| Formula | Symmetry | Case | Method | Result |
|---|---|---|---|---|
| Mo3AsP2 | R32 | R32 order with 67% unlike pairs | PBEsol | theoretical band gap 0.0 eV |
| TiNi2Si6 | P-3m1 | -1% biaxial strain in the (0001) plane | LDA | density of states within about 0.2 eV of the Fermi level 0.397 states/eV per atom |